bare Cu2O(111), C atom (bonded to 3 H and C; one of 2 alike) of intact adsorbed iPrOH, coverage 0.81 per nm² / r2SCAN ΔSCF on r2SCAN+rVV10 geometries (remark: not checked against measurements; another termination may be more stable; the surface is metastable, as it has a lower form; includes a rearrangement of the slab) / C 1s core-level shift (CLS) relative to C bonded to 3 H and C in gas-phase iPrOH, averaged over 2 such atoms -0.36 eV / initial-state part of the C 1s shift (relative to C bonded to 3 H and C in gaseous iPrOH, a mean over 2 such atoms) 1.23 eV / final-state (screening) part of the C 1s shift (relative to C bonded to 3 H and C in gaseous iPrOH, a mean over 2 such atoms) -1.59 eV
clean m-HfO2(-111), C atom (bonded to O and Co) of intact adsorbed CoCp(CO)2, adsorbed at an areal density of 0.76/nm² / r2SCAN ΔSCF on r2SCAN+rVV10 geometries (remark: not checked against measurements; less sure, as electrons probably drifted into a level that the hole pulls down) / core-level C 1s binding-energy shift (relative to C bonded to O and Co in gaseous CoCp(CO)2) -1.25 eV / final-state (screening) part of the C 1s shift (relative to C bonded to O and Co in gaseous CoCp(CO)2) -1.68 eV
bare Ru(0001), C atom (bonded to 3 H and Pt; one of 3 alike) of intact adsorbed Pt(MeCp)Me3, coverage 0.99 per nm² / RPBE ΔSCF on r2SCAN+rVV10 geometries (remark: not checked against measurements; partly dissociated, with a bond stretched by over 18%; at best metastable, as a reacted form is lower) / C 1s BE shift (adsorbate-free surface WF added, ref. C bonded to 3 H and Pt in MeCpPtMe3 gas) -1.08 eV
hydroxylated β-Ga2O3(010) surface with 5.8 terminal and 5.8 bridging OH groups per nm², C atom (in C2H6GaO3; bonded to 3 H and O) of the adsorbed product of the step O-GaMe2* + O3 → O-GaMe(OOOMe)* (earlier: GaMe3 binds at O-H and loses Me as CH4), adsorbed at an areal density of 0.73/nm² / HSE06 ΔSCF on r2SCAN+rVV10 geometries (remark: not checked against measurements; the product may have lower forms) / C 1s CLS (ref.: C bonded to 3 H and Ga in GaMe3 gas) 1.62 eV
hydroxylated α-Al2O3 (0001) facet with bridge-bonded OH at a surface concentration of 15.3/nm², C atom (in C13H17HfO; bonded to H and 2 C; one of 3 alike) of the adsorbed product of the step O-H* + Hf(MeCp)2Me(OMe) → O-Hf(MeCp)2(OMe)* + CH4, adsorbed at an areal density of 0.73/nm² / PBEsol ΔSCF on r2SCAN+rVV10 geometries (remark: not checked against measurements; the product may have lower forms) / core-level C 1s binding-energy shift (relative to C bonded to H, 2 C and Hf in gaseous Hf(MeCp)2Me(OMe), a mean over 4 such atoms) -2.65 eV
bare monoclinic ZrO2(-111), C atom (bonded to N and 2 C; one of 2 alike) of intact adsorbed benzotriazole, coverage 0.75 per nm² / PBEsol ΔSCF on r2SCAN+rVV10 geometries (remark: not checked against measurements) / core-level C 1s binding-energy shift (relative to C bonded to N and 2 C in gaseous benzotriazole, a mean over 2 such atoms) 0.21 eV
clean TiN(100) surface, C atom (bonded to H and 2 C; one of 4 alike) of intact adsorbed benzotriazole, adsorbed at an areal density of 0.86/nm² / RPBE ΔSCF on r2SCAN+rVV10 geometries (remark: not checked against measurements) / core-level C 1s binding-energy shift (relative to C bonded to H and 2 C in gaseous benzotriazole, a mean over 4 such atoms, after adding the adsorbate-free surface's work function) -3.38 eV
(101) face of alpha-cristobalite SiO2 carrying 4.9 hydroxyls per square nanometre as single silanols, C atom (in C4H12NO3Si; bonded to 3 H and N; one of 2 alike) of the adsorbed product of the step O-SiMe2(NMe2)* + O3 → O-SiMe(NMe2)(CH2-OOOH)* (earlier: SiMe2(NMe2)2 binds at O-H and loses NMe2 as HNMe2), adsorbed at an areal density of 0.61/nm² / PBEsol ΔSCF on r2SCAN+rVV10 geometries (remark: not checked against measurements; the product may have lower forms) / C 1s core-electron binding energy shift (ΔCEBE) from C with 3 H and one N as bonded neighbors in an isolated Me2Si(NMe2)2 molecule 0.12 eV
bare Pt(111), C atom (in C12H9Co2O6; bonded to O and Co, and to Pt of the surface; one of 4 alike) of reacted dicobalt hexacarbonyl tert-butylacetylene (split into C12H9Co2O6 (on Pt) and H (on Pt)), coverage 0.94 per nm² / r2SCAN ΔSCF on r2SCAN+rVV10 geometries (remark: not checked against measurements; other products may be lower) / core-level C 1s binding-energy shift (relative to C bonded to O and Co in gaseous CCTBA, a mean over 6 such atoms, after adding the adsorbate-free surface's work function) -1.78 eV / initial-state part of the C 1s shift (relative to C bonded to O and Co in gaseous CCTBA, a mean over 6 such atoms, after adding the adsorbate-free surface's work function) 0.81 eV / final-state (screening) part of the C 1s shift (relative to C bonded to O and Co in gaseous CCTBA, a mean over 6 such atoms, after adding the adsorbate-free surface's work function) -2.59 eV
uncovered (111) face of iridium, C atom (in C6H18HfN3; bonded to 3 H and N; C-N 1.45 Å) of the adsorbed product of the step Hf(NMe2)4 → Hf(NMe2)3* + NMe2*, adsorbed at an areal density of 0.98/nm² / PBEsol ΔSCF on r2SCAN+rVV10 geometries (remark: not checked against measurements; the product may have lower forms; the hole is probably overscreened in this small cell) / core-level C 1s binding-energy shift (relative to C bonded to 3 H and N in gaseous Hf(NMe2)4, a mean over 8 such atoms, after adding the adsorbate-free surface's work function) 0.32 eV
SiO2 on 4H-SiC(1-100), C atom (bonded to 1 H at 1.10 Å and 3 Si at 1.89 Å; bonded to the added H; 3.0 Å into the 4H-SiC from the interface) at interstitial H (charge +1; 2.1 Å into the 4H-SiC from the interface) in a stack / HSE06 ΔSCF (remark: atoms' shifts narrowly missed their lab check; one small model of the interface) / C 1s core-level shift (CLS) referenced to the same atom in the defect-free cell 1.14 eV
uncovered (111) face of aluminum, C atom (bonded to H, 2 C and Co; one of 2 alike) of intact adsorbed CoCp(CO)2, adsorbed at an areal density of 0.91/nm² / r2SCAN ΔSCF on r2SCAN+rVV10 geometries (remark: not checked against measurements; partly dissociated, with a bond stretched by over 18%) / core-level C 1s binding-energy shift (relative to C bonded to H, 2 C and Co in gaseous CoCp(CO)2, after adding the adsorbate-free surface's work function) -2.58 eV / initial-state part of the C 1s shift (relative to C bonded to H, 2 C and Co in gaseous CoCp(CO)2, after adding the adsorbate-free surface's work function) -0.34 eV / final-state (screening) part of the C 1s shift (relative to C bonded to H, 2 C and Co in gaseous CoCp(CO)2, after adding the adsorbate-free surface's work function) -2.24 eV
amorphous Ta2O5 with 4.7 OH per nm², C atom (in C4H10Al; bonded to 3 H and C; C-C 1.53 Å) of the adsorbed product of the step O-H* + AlEt3 → O-AlEt2* + C2H6, coverage 0.79 per nm² / PBEsol ΔSCF on r2SCAN+rVV10 geometries (remark: not checked against measurements; one small patch, and a learned potential made the glass; the surface is metastable, as it has a lower form; the product may have lower forms) / C 1s core-level shift with respect to C bound to 3 H and one C in gas-phase triethylaluminum -1.17 eV
4H-SiC slab with a bare (11-20) face, C atom (bonded to O and 2 C, and to C of the surface; one of 2 alike) of intact adsorbed acetylacetone (enol), adsorbed at an areal density of 0.93/nm² / PBEsol ΔSCF on r2SCAN+rVV10 geometries (remark: not checked against measurements; at best metastable, as a reacted form is lower) / ΔE_B(C 1s) relative to C bonded to O and 2 C in the free Hacac molecule, C–O 1.25 Å, C–C 1.43–1.50 Å -0.92 eV
uncovered (111) face of rhodium, C atom (in C5H7O2; bonded to H and 2 C, and to Rh of the surface) of the adsorbed product of the step Cu(acac)2 → Cu(acac)* + acac*, adsorbed at an areal density of 1.01/nm² / r2SCAN ΔSCF on r2SCAN+rVV10 geometries (remark: not checked against measurements; the product may have lower forms) / shift in C 1s core ionisation energy (binding energy plus adsorbate-free surface work function) relative to carbon attached to 4 H in CH4 gas -1.89 eV / initial-state C 1s binding energy shift (vs. C bound to 4 H in gaseous CH4, work function of the adsorbate-free surface added) 2.28 eV / final-state (FS) term of the C 1s CLS (ref. C bound to 4 H in CH4 gas, adsorbate-free surface WF added) -4.17 eV
uncovered (110) face of molybdenum, C atom (bonded to N and 3 C) of intact adsorbed Ta(NtBu)(NEt2)3, adsorbed at an areal density of 0.65/nm² / r2SCAN ΔSCF on r2SCAN+rVV10 geometries (remark: not checked against measurements) / core-level C 1s binding-energy shift (relative to C bonded to N and 3 C in gaseous Ta(NtBu)(NEt2)3, after adding the adsorbate-free surface's work function) 0.08 eV / initial-state part of the C 1s shift (relative to C bonded to N and 3 C in gaseous Ta(NtBu)(NEt2)3, after adding the adsorbate-free surface's work function) 1.99 eV / final-state (screening) part of the C 1s shift (relative to C bonded to N and 3 C in gaseous Ta(NtBu)(NEt2)3, after adding the adsorbate-free surface's work function) -1.91 eV
uncovered (111) face of copper, C atom (in CO; bonded to O, and to 3 Cu of the surface) of the adsorbed product of the step CoCp(CO)2 → Co(C5H5)(CO)* + CO*, adsorbed at an areal density of 1.14/nm² / PBEsol ΔSCF on r2SCAN+rVV10 geometries (remark: not checked against measurements; not fully relaxed in its magnetic state; the product may have lower forms) / C 1s binding energy shift vs. C bound to O and Co in gaseous CpCo(CO)2 (adsorbate-free surface's work function added) -2.15 eV
uncovered (111) face of nickel, C atom (in C2H5S; bonded to 2 H, C and S) of reacted EtSH (split into C2H5S (on Ni) and H (on Ni)), adsorbed at an areal density of 1.20/nm² / r2SCAN ΔSCF on r2SCAN+rVV10 geometries (remark: not checked against measurements; other products may be lower) / core-level C 1s binding-energy shift (relative to C bonded to 2 H, C and S in gaseous EtSH, after adding the adsorbate-free surface's work function) -1.69 eV / initial-state part of the C 1s shift (relative to C bonded to 2 H, C and S in gaseous EtSH, after adding the adsorbate-free surface's work function) 1.19 eV / final-state (screening) part of the C 1s shift (relative to C bonded to 2 H, C and S in gaseous EtSH, after adding the adsorbate-free surface's work function) -2.88 eV
hydroxylated (001) surface of anatase TiO2 with 4.7 terminal OH groups per nm², C atom (in C5H9N2, which has no bond to the surface; bonded to H and 2 N) of reacted 1,3-dimethylimidazol-2-ylidene (turned into C5H9N2 (with H from the slab, with no bond to the surface)), adsorbed at an areal density of 0.78/nm² / PBEsol ΔSCF on r2SCAN+rVV10 geometries (remark: not checked against measurements; the real surface's full reconstruction is left out; other products may be lower) / C 1s CLS relative to C with 2 N neighbors in the gaseous NHC IMe 3.15 eV
β-Si3N4 (0001) facet functionalized with NH2 at 6.0/nm² and NH at 6.0/nm², C atom (in C5H5Ni; bonded to H, 2 C and Ni; one of 2 alike) of the adsorbed product of the step N-H* + NiCp2 → N-Ni(C5H5)* + CpH, adsorbed at an areal density of 0.67/nm² / r2SCAN ΔSCF on r2SCAN+rVV10 geometries (remark: not checked against measurements; the product may have lower forms) / shift in C 1s core ionisation energy relative to carbon attached to 4 H in CH4 gas -3.41 eV / C 1s XPS shift due to initial-state effects, relative to C with 4 bonded H neighbors in CH4 vapor -0.71 eV / C 1s final-state shift (screening part only) vs. C bonded to 4 H in CH4(g) -2.70 eV
uncovered (0001) face of titanium, C atom (in C5HF4O2; bonded to H and 2 C, and to 2 Ti of the surface) of reacted hexafluoroacetylacetone (enol) (split into C5HF4O2 (on Ti), 2 × F (on Ti) and H (on Ti)), adsorbed at an areal density of 0.84/nm² / PBEsol ΔSCF on r2SCAN+rVV10 geometries (remark: not checked against measurements; other products may be lower) / core-level C 1s binding-energy shift (relative to C bonded to H and 2 C in gaseous Hhfac, after adding the adsorbate-free surface's work function) -2.53 eV
amorphous InGaZnO4 with 6.9 OH per nm², C atom (in C8H19N2Ta; bonded to 3 H and C; one of 5 alike) of the adsorbed product of the step O-H* + O-Ta(NtBu)(NEt2)2* → (O)2Ta(NtBu)(NEt2)* + HNEt2 (earlier: Ta(NtBu)(NEt2)3 binds at O-H and loses NEt2 as HNEt2), coverage 0.86 per nm² / PBEsol ΔSCF on r2SCAN+rVV10 geometries (remark: not checked against measurements; one small patch, and a learned potential made the glass; the surface is metastable, as it has a lower form; the product may have lower forms) / core-level C 1s binding-energy shift (relative to C bonded to 3 H and C in gaseous Ta(NtBu)(NEt2)3, C-C 1.53 Å) -0.85 eV
hydroxylated rutile SnO2(110) with 4.7 terminal and 4.7 bridging OH per nm², C atom (in C2H5Ga; bonded to 2 H, C and Ga) of the adsorbed product of the step O-H* + O-GaEt2* → (O)2GaEt* + C2H6 (earlier: GaEt3 binds at O-H and loses Et as C2H6), adsorbed at an areal density of 0.78/nm² / PBEsol ΔSCF on r2SCAN+rVV10 geometries (remark: not checked against measurements; the product may have lower forms) / ΔE_B(C 1s) vs. C bonded to 2 H, C and Ga in the free GaEt3 molecule -0.41 eV